Simulation summary

Formula, System, Method, Remark, "Ge 2p core-electron binding energy shift ΔCEBE referenced to defect-free bulk (initial-state model, mean of 4 atoms at a distance of 2.6 Å from the defect centre) [eV]", "Ge 2p core-electron binding energy shift ΔCEBE referenced to defect-free bulk (initial-state model, mean of 9 atoms at a distance of 4.0 Å from the defect centre) [eV]", "Ge 2p core-electron binding energy shift ΔCEBE referenced to defect-free bulk (initial-state model, mean of 2 atoms at a distance of 4.1 Å from the defect centre) [eV]"
diamond-cubic germanium, "substitutional antimony, at the measured lattice, charge +1", r2SCAN meta-GGA, such values missed their lab check; one k-point can split like atoms by about 0.3 eV, 0.44, 0.23, 0.23